DFT results

Boltzmann equation in PET-MAD, on a structure that the potential relaxed and DFT didn't gives Cu₇K₅O₆ [Immm, #71] (temperature: 300) a relative coherence contribution to the lattice thermal conductivity at 300 K (BTE, machine-learned potential) of 30.72 %, a Γ_4ph/Γ_total of heat-carrying modes (300 K, BTE, ML potential) of 13.5 %, a phonon mean free path at which the normalized cumulative κ_L reaches 0.5 (BTE with an MLFF, T = 300 K) of 10.8 nm, a lattice contribution to the a-axis thermal conductivity at 300 K (MLFF + BTE) of 0.92 W/m-K, a phononic thermal conductivity κ_ph parallel to the crystallographic b axis at 300 K from the BTE with a machine learning potential (MLP) of 0.63 W/m-K and a c-axis lattice thermal conductivity at 300 K from the Boltzmann transport equation with a machine-learned potential of 0.65 W/m-K.
Boltzmann equation in PET-MAD, on a structure that the potential relaxed and DFT didn't gives AlCs₅O₄ [P2₁/c, #14] (temperature: 300) a relative coherence contribution to the lattice thermal conductivity at 300 K (BTE, machine-learned potential) of 51.85 %, a Γ_4ph/Γ_total of heat-carrying modes (300 K, BTE, ML potential) of 15.2 %, a phonon mean free path at which the normalized cumulative κ_L reaches 0.5 (BTE with an MLFF, T = 300 K) of 1.8 nm, a lattice contribution to the a-axis thermal conductivity at 300 K (MLFF + BTE) of 0.39 W/m-K, a phononic thermal conductivity κ_ph parallel to the crystallographic b axis at 300 K from the BTE with a machine learning potential (MLP) of 0.44 W/m-K and a c-axis lattice thermal conductivity at 300 K from the Boltzmann transport equation with a machine-learned potential of 0.44 W/m-K.
Boltzmann equation in PET-MAD, on a structure that the potential relaxed and DFT didn't gives Be₄BaLi₂As₄ [I4/mmm, #139] (temperature: 300) a relative coherence contribution to the lattice thermal conductivity at 300 K (BTE, machine-learned potential) of 5.19 %, a Γ_4ph/Γ_total of heat-carrying modes (300 K, BTE, ML potential) of 10.5 %, a phonon mean free path at which the normalized cumulative κ_L reaches 0.5 (BTE with an MLFF, T = 300 K) of 12.3 nm, a lattice contribution to the a-axis thermal conductivity at 300 K (MLFF + BTE) of 6.24 W/m-K, a phononic thermal conductivity κ_ph parallel to the crystallographic b axis at 300 K from the BTE with a machine learning potential (MLP) of 6.24 W/m-K and a c-axis lattice thermal conductivity at 300 K from the Boltzmann transport equation with a machine-learned potential of 2.82 W/m-K.
Boltzmann equation in PET-OMat, on a structure that the potential relaxed and DFT didn't predicts that FeSbO₄ [I4₁md, #109] (temperature: 300) has a relative coherence contribution to the lattice thermal conductivity at 300 K (BTE, machine-learned potential) of 3.06 %, a Γ_4ph/Γ_total of heat-carrying modes (300 K, BTE, ML potential) of 3.3 %, a phonon mean free path at which the normalized cumulative κ_L reaches 0.5 (BTE with an MLFF, T = 300 K) of 62.9 nm, a lattice contribution to the a-axis thermal conductivity at 300 K (MLFF + BTE) of 17.60 W/m-K, a phononic thermal conductivity κ_ph parallel to the crystallographic b axis at 300 K from the BTE with a machine learning potential (MLP) of 17.60 W/m-K and a c-axis lattice thermal conductivity at 300 K from the Boltzmann transport equation with a machine-learned potential of 25.02 W/m-K.
Boltzmann equation in PET-MAD, on a structure that the potential relaxed and DFT didn't gives CaB₂C₂ [I4/mcm, #140] (temperature: 300, grain: 50) a relative coherence contribution to the lattice thermal conductivity at 300 K (BTE, machine-learned potential) of 1.40 %, a Γ_4ph/Γ_total of heat-carrying modes (300 K, BTE, ML potential) of 8.1 %, a phonon mean free path at which the normalized cumulative κ_L reaches 0.5 (BTE with an MLFF, T = 300 K) of 22.1 nm, a lattice contribution to the a-axis thermal conductivity at 300 K (MLFF + BTE) of 37.57 W/m-K, a phononic thermal conductivity κ_ph parallel to the crystallographic b axis at 300 K from the BTE with a machine learning potential (MLP) of 37.57 W/m-K and a c-axis lattice thermal conductivity at 300 K from the Boltzmann transport equation with a machine-learned potential of 15.45 W/m-K.
Boltzmann equation in PET-MAD, on a structure that the potential relaxed and DFT didn't predicts that HfSn2O6 [P42/mnm] (temperature: 300) has a relative coherence contribution to the lattice thermal conductivity at 300 K (BTE, machine-learned potential) of 1.44 %, a Γ_4ph/Γ_total of heat-carrying modes (300 K, BTE, ML potential) of 3.5 %, a phonon mean free path at which the normalized cumulative κ_L reaches 0.5 (BTE with an MLFF, T = 300 K) of 84.1 nm, a lattice contribution to the a-axis thermal conductivity at 300 K (MLFF + BTE) of 24.77 W/m-K, a phononic thermal conductivity κ_ph parallel to the crystallographic b axis at 300 K from the BTE with a machine learning potential (MLP) of 24.77 W/m-K and a c-axis lattice thermal conductivity at 300 K from the Boltzmann transport equation with a machine-learned potential of 26.79 W/m-K.
Boltzmann equation in PET-MAD, on a structure that the potential relaxed and DFT didn't predicts that BeMgF₄ [I4₁/a, #88] (temperature: 300) has a relative coherence contribution to the lattice thermal conductivity at 300 K (BTE, machine-learned potential) of 22.13 %, a Γ_4ph/Γ_total of heat-carrying modes (300 K, BTE, ML potential) of 15.4 %, a phonon mean free path at which the normalized cumulative κ_L reaches 0.5 (BTE with an MLFF, T = 300 K) of 2.2 nm, a lattice contribution to the a-axis thermal conductivity at 300 K (MLFF + BTE) of 4.13 W/m-K, a phononic thermal conductivity κ_ph parallel to the crystallographic b axis at 300 K from the BTE with a machine learning potential (MLP) of 4.13 W/m-K and a c-axis lattice thermal conductivity at 300 K from the Boltzmann transport equation with a machine-learned potential of 2.06 W/m-K.
Boltzmann equation in PET-MAD, on a structure that the potential relaxed and DFT didn't predicts that InZn₄PS₄ [Cmc2₁, #36] (temperature: 300) has a relative coherence contribution to the lattice thermal conductivity at 300 K (BTE, machine-learned potential) of 1.00 %, a Γ_4ph/Γ_total of heat-carrying modes (300 K, BTE, ML potential) of 16.0 %, a phonon mean free path at which the normalized cumulative κ_L reaches 0.5 (BTE with an MLFF, T = 300 K) of 328.7 nm, a lattice contribution to the a-axis thermal conductivity at 300 K (MLFF + BTE) of 16.60 W/m-K, a phononic thermal conductivity κ_ph parallel to the crystallographic b axis at 300 K from the BTE with a machine learning potential (MLP) of 19.93 W/m-K and a c-axis lattice thermal conductivity at 300 K from the Boltzmann transport equation with a machine-learned potential of 18.99 W/m-K.
Boltzmann equation in PET-MAD, on a structure that the potential relaxed and DFT didn't gives Bi₂Pd₂TiCa [I-42d, #122] (temperature: 300) a relative coherence contribution to the lattice thermal conductivity at 300 K (BTE, machine-learned potential) of 3.00 %, a Γ_4ph/Γ_total of heat-carrying modes (300 K, BTE, ML potential) of 8.0 %, a phonon mean free path at which the normalized cumulative κ_L reaches 0.5 (BTE with an MLFF, T = 300 K) of 48.9 nm, a lattice contribution to the a-axis thermal conductivity at 300 K (MLFF + BTE) of 2.64 W/m-K, a phononic thermal conductivity κ_ph parallel to the crystallographic b axis at 300 K from the BTE with a machine learning potential (MLP) of 2.64 W/m-K and a c-axis lattice thermal conductivity at 300 K from the Boltzmann transport equation with a machine-learned potential of 2.50 W/m-K.
Boltzmann equation in PET-MAD, on a structure that the potential relaxed and DFT didn't predicts that PtNiS₂ [Pmm2, #25] (temperature: 300) has a relative coherence contribution to the lattice thermal conductivity at 300 K (BTE, machine-learned potential) of 0.40 %, a Γ_4ph/Γ_total of heat-carrying modes (300 K, BTE, ML potential) of 6.9 %, a phonon mean free path at which the normalized cumulative κ_L reaches 0.5 (BTE with an MLFF, T = 300 K) of 107.3 nm, a lattice contribution to the a-axis thermal conductivity at 300 K (MLFF + BTE) of 19.99 W/m-K, a phononic thermal conductivity κ_ph parallel to the crystallographic b axis at 300 K from the BTE with a machine learning potential (MLP) of 30.26 W/m-K and a c-axis lattice thermal conductivity at 300 K from the Boltzmann transport equation with a machine-learned potential of 23.48 W/m-K.
Boltzmann equation in PET-MAD, on a structure that the potential relaxed and DFT didn't predicts that Be₂SiO₄ [I-42d, #122] (temperature: 300) has a relative coherence contribution to the lattice thermal conductivity at 300 K (BTE, machine-learned potential) of 0.93 %, a Γ_4ph/Γ_total of heat-carrying modes (300 K, BTE, ML potential) of 1.9 %, a phonon mean free path at which the normalized cumulative κ_L reaches 0.5 (BTE with an MLFF, T = 300 K) of 125.6 nm, a lattice contribution to the a-axis thermal conductivity at 300 K (MLFF + BTE) of 89.60 W/m-K, a phononic thermal conductivity κ_ph parallel to the crystallographic b axis at 300 K from the BTE with a machine learning potential (MLP) of 89.60 W/m-K and a c-axis lattice thermal conductivity at 300 K from the Boltzmann transport equation with a machine-learned potential of 88.49 W/m-K.
Boltzmann equation in PET-MAD, on a structure that the potential relaxed and DFT didn't predicts that Pb₈BaRb₆O₁₂ [R3, #146] (temperature: 300) has a relative coherence contribution to the lattice thermal conductivity at 300 K (BTE, machine-learned potential) of 37.07 %, a Γ_4ph/Γ_total of heat-carrying modes (300 K, BTE, ML potential) of 10.9 %, a phonon mean free path at which the normalized cumulative κ_L reaches 0.5 (BTE with an MLFF, T = 300 K) of 22.5 nm, a lattice contribution to the a-axis thermal conductivity at 300 K (MLFF + BTE) of 0.61 W/m-K, a phononic thermal conductivity κ_ph parallel to the crystallographic b axis at 300 K from the BTE with a machine learning potential (MLP) of 0.61 W/m-K and a c-axis lattice thermal conductivity at 300 K from the Boltzmann transport equation with a machine-learned potential of 0.58 W/m-K.
Boltzmann equation in PET-OMat, on a structure that the potential relaxed and DFT didn't gives WTa₂EuS₆ [P-62m, #189] (temperature: 300) a relative coherence contribution to the lattice thermal conductivity at 300 K (BTE, machine-learned potential) of 0.66 %, a Γ_4ph/Γ_total of heat-carrying modes (300 K, BTE, ML potential) of 7.1 %, a phonon mean free path at which the normalized cumulative κ_L reaches 0.5 (BTE with an MLFF, T = 300 K) of 75.3 nm, a lattice contribution to the a-axis thermal conductivity at 300 K (MLFF + BTE) of 14.61 W/m-K, a phononic thermal conductivity κ_ph parallel to the crystallographic b axis at 300 K from the BTE with a machine learning potential (MLP) of 14.61 W/m-K and a c-axis lattice thermal conductivity at 300 K from the Boltzmann transport equation with a machine-learned potential of 3.91 W/m-K.
Boltzmann equation in PET-MAD, on a structure that the potential relaxed and DFT didn't gives IrRu₃As₉Te₃ [R3, #146] (temperature: 300, grain: 50) a relative coherence contribution to the lattice thermal conductivity at 300 K (BTE, machine-learned potential) of 1.05 %, a Γ_4ph/Γ_total of heat-carrying modes (300 K, BTE, ML potential) of 2.6 %, a phonon mean free path at which the normalized cumulative κ_L reaches 0.5 (BTE with an MLFF, T = 300 K) of 144.2 nm, a lattice contribution to the a-axis thermal conductivity at 300 K (MLFF + BTE) of 10.31 W/m-K, a phononic thermal conductivity κ_ph parallel to the crystallographic b axis at 300 K from the BTE with a machine learning potential (MLP) of 10.31 W/m-K and a c-axis lattice thermal conductivity at 300 K from the Boltzmann transport equation with a machine-learned potential of 11.08 W/m-K.
Boltzmann equation in PET-OMat, on a structure that the potential relaxed and DFT didn't predicts that Fe2TeO6 [P42/mnm] (temperature: 300) has a relative coherence contribution to the lattice thermal conductivity at 300 K (BTE, machine-learned potential) of 2.26 %, a Γ_4ph/Γ_total of heat-carrying modes (300 K, BTE, ML potential) of 3.5 %, a phonon mean free path at which the normalized cumulative κ_L reaches 0.5 (BTE with an MLFF, T = 300 K) of 53.6 nm, a lattice contribution to the a-axis thermal conductivity at 300 K (MLFF + BTE) of 14.53 W/m-K, a phononic thermal conductivity κ_ph parallel to the crystallographic b axis at 300 K from the BTE with a machine learning potential (MLP) of 14.53 W/m-K and a c-axis lattice thermal conductivity at 300 K from the Boltzmann transport equation with a machine-learned potential of 20.39 W/m-K.
Boltzmann equation in PET-OMat, on a structure that the potential relaxed and DFT didn't gives V₂SnO₄F₂ [C2/m, #12] (temperature: 300) a relative coherence contribution to the lattice thermal conductivity at 300 K (BTE, machine-learned potential) of 2.40 %, a Γ_4ph/Γ_total of heat-carrying modes (300 K, BTE, ML potential) of 5.4 %, a phonon mean free path at which the normalized cumulative κ_L reaches 0.5 (BTE with an MLFF, T = 300 K) of 36.6 nm, a lattice contribution to the a-axis thermal conductivity at 300 K (MLFF + BTE) of 7.17 W/m-K, a phononic thermal conductivity κ_ph parallel to the crystallographic b axis at 300 K from the BTE with a machine learning potential (MLP) of 20.34 W/m-K and a c-axis lattice thermal conductivity at 300 K from the Boltzmann transport equation with a machine-learned potential of 9.88 W/m-K.
Boltzmann equation in PET-MAD, on a structure that the potential relaxed and DFT didn't predicts that Al₂GaInZnAs₄Se [R3m, #160] (temperature: 300) has a relative coherence contribution to the lattice thermal conductivity at 300 K (BTE, machine-learned potential) of 0.90 %, a Γ_4ph/Γ_total of heat-carrying modes (300 K, BTE, ML potential) of 13.2 %, a phonon mean free path at which the normalized cumulative κ_L reaches 0.5 (BTE with an MLFF, T = 300 K) of 92.3 nm, a lattice contribution to the a-axis thermal conductivity at 300 K (MLFF + BTE) of 16.51 W/m-K, a phononic thermal conductivity κ_ph parallel to the crystallographic b axis at 300 K from the BTE with a machine learning potential (MLP) of 16.51 W/m-K and a c-axis lattice thermal conductivity at 300 K from the Boltzmann transport equation with a machine-learned potential of 8.46 W/m-K.
Boltzmann equation in PET-MAD, on a structure that the potential relaxed and DFT didn't predicts that Li₂Ge₂O₅ [Imm2, #44] (temperature: 300) has a relative coherence contribution to the lattice thermal conductivity at 300 K (BTE, machine-learned potential) of 0.78 %, a Γ_4ph/Γ_total of heat-carrying modes (300 K, BTE, ML potential) of 6.3 %, a phonon mean free path at which the normalized cumulative κ_L reaches 0.5 (BTE with an MLFF, T = 300 K) of 55.2 nm, a lattice contribution to the a-axis thermal conductivity at 300 K (MLFF + BTE) of 52.78 W/m-K, a phononic thermal conductivity κ_ph parallel to the crystallographic b axis at 300 K from the BTE with a machine learning potential (MLP) of 11.88 W/m-K and a c-axis lattice thermal conductivity at 300 K from the Boltzmann transport equation with a machine-learned potential of 7.80 W/m-K.
Boltzmann equation in PET-MAD, on a structure that the potential relaxed and DFT didn't gives Al₃Tl₄Ge₃O₁₂I [P-43n, #218] (temperature: 300) a relative coherence contribution to the lattice thermal conductivity at 300 K (BTE, machine-learned potential) of 51.77 %, a Γ_4ph/Γ_total of heat-carrying modes (300 K, BTE, ML potential) of 11.3 %, a phonon mean free path at which the normalized cumulative κ_L reaches 0.5 (BTE with an MLFF, T = 300 K) of 1.6 nm, a lattice contribution to the a-axis thermal conductivity at 300 K (MLFF + BTE) of 0.85 W/m-K, a phononic thermal conductivity κ_ph parallel to the crystallographic b axis at 300 K from the BTE with a machine learning potential (MLP) of 0.85 W/m-K and a c-axis lattice thermal conductivity at 300 K from the Boltzmann transport equation with a machine-learned potential of 0.85 W/m-K.
Boltzmann equation in PET-OMat, on a structure that the potential relaxed and DFT didn't predicts that YGdO₂H₂ [P-4m2, #115] (temperature: 300) has a relative coherence contribution to the lattice thermal conductivity at 300 K (BTE, machine-learned potential) of 0.67 %, a Γ_4ph/Γ_total of heat-carrying modes (300 K, BTE, ML potential) of 4.7 %, a phonon mean free path at which the normalized cumulative κ_L reaches 0.5 (BTE with an MLFF, T = 300 K) of 149.1 nm, a lattice contribution to the a-axis thermal conductivity at 300 K (MLFF + BTE) of 18.72 W/m-K, a phononic thermal conductivity κ_ph parallel to the crystallographic b axis at 300 K from the BTE with a machine learning potential (MLP) of 18.72 W/m-K and a c-axis lattice thermal conductivity at 300 K from the Boltzmann transport equation with a machine-learned potential of 15.99 W/m-K.
Boltzmann equation in PET-MAD, on a structure that the potential relaxed and DFT didn't predicts that Ga₃In₃Tl₂Te₁₄ [I-4, #82] (temperature: 300) has a relative coherence contribution to the lattice thermal conductivity at 300 K (BTE, machine-learned potential) of 34.94 %, a Γ_4ph/Γ_total of heat-carrying modes (300 K, BTE, ML potential) of 19.6 %, a phonon mean free path at which the normalized cumulative κ_L reaches 0.5 (BTE with an MLFF, T = 300 K) of 8.6 nm, a lattice contribution to the a-axis thermal conductivity at 300 K (MLFF + BTE) of 0.29 W/m-K, a phononic thermal conductivity κ_ph parallel to the crystallographic b axis at 300 K from the BTE with a machine learning potential (MLP) of 0.29 W/m-K and a c-axis lattice thermal conductivity at 300 K from the Boltzmann transport equation with a machine-learned potential of 0.40 W/m-K.
Boltzmann equation in PET-MAD, on a structure that the potential relaxed and DFT didn't predicts that InZnCdAgS₄ [I-4, #82] (temperature: 300) has a relative coherence contribution to the lattice thermal conductivity at 300 K (BTE, machine-learned potential) of 5.74 %, a Γ_4ph/Γ_total of heat-carrying modes (300 K, BTE, ML potential) of 24.1 %, a phonon mean free path at which the normalized cumulative κ_L reaches 0.5 (BTE with an MLFF, T = 300 K) of 37.2 nm, a lattice contribution to the a-axis thermal conductivity at 300 K (MLFF + BTE) of 1.80 W/m-K, a phononic thermal conductivity κ_ph parallel to the crystallographic b axis at 300 K from the BTE with a machine learning potential (MLP) of 1.80 W/m-K and a c-axis lattice thermal conductivity at 300 K from the Boltzmann transport equation with a machine-learned potential of 1.45 W/m-K.
Boltzmann equation in PET-MAD, on a structure that the potential relaxed and DFT didn't predicts that V₂HfHgO₈ [P2₁/c, #14] (temperature: 300) has a relative coherence contribution to the lattice thermal conductivity at 300 K (BTE, machine-learned potential) of 31.45 %, a Γ_4ph/Γ_total of heat-carrying modes (300 K, BTE, ML potential) of 3.5 %, a phonon mean free path at which the normalized cumulative κ_L reaches 0.5 (BTE with an MLFF, T = 300 K) of 14.1 nm, a lattice contribution to the a-axis thermal conductivity at 300 K (MLFF + BTE) of 2.12 W/m-K, a phononic thermal conductivity κ_ph parallel to the crystallographic b axis at 300 K from the BTE with a machine learning potential (MLP) of 2.22 W/m-K and a c-axis lattice thermal conductivity at 300 K from the Boltzmann transport equation with a machine-learned potential of 2.32 W/m-K.
Boltzmann equation in PET-OMAD, on a structure that the potential relaxed and DFT didn't gives HgCdS2 [P-4m2] (temperature: 300, grain: 50) a relative coherence contribution to the lattice thermal conductivity at 300 K (BTE, machine-learned potential) of 5.02 %, a Γ_4ph/Γ_total of heat-carrying modes (300 K, BTE, ML potential) of 42.8 %, a phonon mean free path at which the normalized cumulative κ_L reaches 0.5 (BTE with an MLFF, T = 300 K) of 12.3 nm, a lattice contribution to the a-axis thermal conductivity at 300 K (MLFF + BTE) of 1.95 W/m-K, a phononic thermal conductivity κ_ph parallel to the crystallographic b axis at 300 K from the BTE with a machine learning potential (MLP) of 1.95 W/m-K and a c-axis lattice thermal conductivity at 300 K from the Boltzmann transport equation with a machine-learned potential of 1.35 W/m-K.
Boltzmann equation in PET-MAD, on a structure that the potential relaxed and DFT didn't gives Cu₂PbO₂ [C2/c, #15] (temperature: 300) a relative coherence contribution to the lattice thermal conductivity at 300 K (BTE, machine-learned potential) of 4.90 %, a Γ_4ph/Γ_total of heat-carrying modes (300 K, BTE, ML potential) of 18.1 %, a phonon mean free path at which the normalized cumulative κ_L reaches 0.5 (BTE with an MLFF, T = 300 K) of 21.3 nm, a lattice contribution to the a-axis thermal conductivity at 300 K (MLFF + BTE) of 2.76 W/m-K, a phononic thermal conductivity κ_ph parallel to the crystallographic b axis at 300 K from the BTE with a machine learning potential (MLP) of 2.95 W/m-K and a c-axis lattice thermal conductivity at 300 K from the Boltzmann transport equation with a machine-learned potential of 2.83 W/m-K.
Boltzmann equation in PET-MAD, on a structure that the potential relaxed and DFT didn't gives KTaSe2 [P63/mmc] (temperature: 300) a relative coherence contribution to the lattice thermal conductivity at 300 K (BTE, machine-learned potential) of 1.20 %, a Γ_4ph/Γ_total of heat-carrying modes (300 K, BTE, ML potential) of 5.5 %, a phonon mean free path at which the normalized cumulative κ_L reaches 0.5 (BTE with an MLFF, T = 300 K) of 27.9 nm, a lattice contribution to the a-axis thermal conductivity at 300 K (MLFF + BTE) of 8.45 W/m-K, a phononic thermal conductivity κ_ph parallel to the crystallographic b axis at 300 K from the BTE with a machine learning potential (MLP) of 8.45 W/m-K and a c-axis lattice thermal conductivity at 300 K from the Boltzmann transport equation with a machine-learned potential of 2.72 W/m-K.
Boltzmann equation in PET-OMat, on a structure that the potential relaxed and DFT didn't gives NiSe₂O₅ [Pbcn, #60] (temperature: 300) a relative coherence contribution to the lattice thermal conductivity at 300 K (BTE, machine-learned potential) of 13.24 %, a Γ_4ph/Γ_total of heat-carrying modes (300 K, BTE, ML potential) of 8.2 %, a phonon mean free path at which the normalized cumulative κ_L reaches 0.5 (BTE with an MLFF, T = 300 K) of 21.0 nm, a lattice contribution to the a-axis thermal conductivity at 300 K (MLFF + BTE) of 2.86 W/m-K, a phononic thermal conductivity κ_ph parallel to the crystallographic b axis at 300 K from the BTE with a machine learning potential (MLP) of 2.27 W/m-K and a c-axis lattice thermal conductivity at 300 K from the Boltzmann transport equation with a machine-learned potential of 2.59 W/m-K.
Measurements on HfO2 (phase not stated) find a thermal conductivity of 1.14 W/(m K) (298 to 698 K). Boltzmann equation in PET-OMat, on a structure that the potential relaxed and DFT didn't gives HfO₂ [P4₂/mnm, #136] (temperature: 300) a relative coherence contribution to the lattice thermal conductivity at 300 K (BTE, machine-learned potential) of 1.23 %, a Γ_4ph/Γ_total of heat-carrying modes (300 K, BTE, ML potential) of 5.4 %, a phonon mean free path at which the normalized cumulative κ_L reaches 0.5 (BTE with an MLFF, T = 300 K) of 36.0 nm, a lattice contribution to the a-axis thermal conductivity at 300 K (MLFF + BTE) of 18.40 W/m-K, a phononic thermal conductivity κ_ph parallel to the crystallographic b axis at 300 K from the BTE with a machine learning potential (MLP) of 18.40 W/m-K and a c-axis lattice thermal conductivity at 300 K from the Boltzmann transport equation with a machine-learned potential of 26.92 W/m-K.
Boltzmann equation in PET-MAD, on a structure that the potential relaxed and DFT didn't gives YSe₂ [C2/m, #12] (temperature: 300) a relative coherence contribution to the lattice thermal conductivity at 300 K (BTE, machine-learned potential) of 3.37 %, a Γ_4ph/Γ_total of heat-carrying modes (300 K, BTE, ML potential) of 5.3 %, a phonon mean free path at which the normalized cumulative κ_L reaches 0.5 (BTE with an MLFF, T = 300 K) of 16.7 nm, a lattice contribution to the a-axis thermal conductivity at 300 K (MLFF + BTE) of 4.14 W/m-K, a phononic thermal conductivity κ_ph parallel to the crystallographic b axis at 300 K from the BTE with a machine learning potential (MLP) of 3.07 W/m-K and a c-axis lattice thermal conductivity at 300 K from the Boltzmann transport equation with a machine-learned potential of 3.64 W/m-K.
Measurements on Sc2O3 (Ia-3) find a thermal conductivity of 16.5 W/(m K) (single crystal) and a thermal conductivity of 16.5 W/(m K) (bixbyite, 303 K, undoped). Boltzmann equation in PET-MAD, on a structure that the potential relaxed and DFT didn't gives Sc₂O₃ [Ia-3, #206] (temperature: 300) a relative coherence contribution to the lattice thermal conductivity at 300 K (BTE, machine-learned potential) of 9.42 %, a Γ_4ph/Γ_total of heat-carrying modes (300 K, BTE, ML potential) of 2.6 %, a phonon mean free path at which the normalized cumulative κ_L reaches 0.5 (BTE with an MLFF, T = 300 K) of 72.5 nm, a lattice contribution to the a-axis thermal conductivity at 300 K (MLFF + BTE) of 12.63 W/m-K, a phononic thermal conductivity κ_ph parallel to the crystallographic b axis at 300 K from the BTE with a machine learning potential (MLP) of 12.63 W/m-K and a c-axis lattice thermal conductivity at 300 K from the Boltzmann transport equation with a machine-learned potential of 12.63 W/m-K.
Boltzmann equation in PET-MAD, on a structure that the potential relaxed and DFT didn't gives TiZnLi₂O₄ [I-42m, #121] (temperature: 300) a relative coherence contribution to the lattice thermal conductivity at 300 K (BTE, machine-learned potential) of 1.40 %, a Γ_4ph/Γ_total of heat-carrying modes (300 K, BTE, ML potential) of 8.2 %, a phonon mean free path at which the normalized cumulative κ_L reaches 0.5 (BTE with an MLFF, T = 300 K) of 47.7 nm, a lattice contribution to the a-axis thermal conductivity at 300 K (MLFF + BTE) of 19.96 W/m-K, a phononic thermal conductivity κ_ph parallel to the crystallographic b axis at 300 K from the BTE with a machine learning potential (MLP) of 19.96 W/m-K and a c-axis lattice thermal conductivity at 300 K from the Boltzmann transport equation with a machine-learned potential of 10.25 W/m-K.
Boltzmann equation in PET-MAD, on a structure that the potential relaxed and DFT didn't predicts that Lu₄Ba₃O₉ [R3, #146] (temperature: 300) has a relative coherence contribution to the lattice thermal conductivity at 300 K (BTE, machine-learned potential) of 31.61 %, a Γ_4ph/Γ_total of heat-carrying modes (300 K, BTE, ML potential) of 8.9 %, a phonon mean free path at which the normalized cumulative κ_L reaches 0.5 (BTE with an MLFF, T = 300 K) of 7.0 nm, a lattice contribution to the a-axis thermal conductivity at 300 K (MLFF + BTE) of 1.49 W/m-K, a phononic thermal conductivity κ_ph parallel to the crystallographic b axis at 300 K from the BTE with a machine learning potential (MLP) of 1.49 W/m-K and a c-axis lattice thermal conductivity at 300 K from the Boltzmann transport equation with a machine-learned potential of 1.73 W/m-K.